Simulation summary

## alpha′-Ag3In in #221
LDA results
density of states within about 0.4 eV of the Fermi energy: 0.307 states/eV per atom

## AlGaB2N3Sb in R3m, 1 + 1 superlattice
rev-vdW-DF2 results
density of states within about 0.4 eV of the Fermi energy: 0.101 states/eV per atom

## Sc2AsS in #166
HSE12s results
density of states within about 0.4 eV of the Fermi energy: 0.307 states/eV per atom

## Ir2Ni4Al2C in #123
HSE06 results
density of states within about 0.4 eV of the Fermi energy: 0.172 states/eV per atom

## Nb2Co3Si in P63/mmc
WC results
density of states within about 0.4 eV of the Fermi energy: 1.139 states/eV per atom

## HfMn2AsP in #59, periodic 2/2 multilayer
revTPSS results
density of states within about 0.4 eV of the Fermi energy: 0.796 states/eV per atom

## Au2In2Sn in #156
r²SCAN results
density of states within about 0.4 eV of the Fermi energy: 0.398 states/eV per atom

## Ti2Rh in #139
PBEsol results
density of states within about 0.4 eV of the Fermi energy: 0.631 states/eV per atom

## ZrNbMo2SiGe in #4, periodic 2/2 multilayer
HSE06 results
density of states within about 0.4 eV of the Fermi energy: 0.461 states/eV per atom

## Ca4Zn2Al in #166
HISS results
density of states within about 0.4 eV of the Fermi energy: 0.548 states/eV per atom

## CrWB8 in Pmn21, 2 + 2 superlattice
rMGGAC results
density of states within about 0.4 eV of the Fermi energy: 0.117 states/eV per atom

## AgCuCoSn in #47
PBEsol results
density of states within about 0.4 eV of the Fermi energy: 0.688 states/eV per atom